DFT results

1. GdSi$_{2}$ on top of 3C-SiC(100): DFT (r2SCAN) interface energy 1.56 J/m²
2. rhombohedral KHoS$_{2}$(10-14) grown on orthorhombic SnS(100): r2SCAN+rVV10 work of separation 0.48 J/m², shortest distance across 2.83 Å, interface dipole -0.66 eV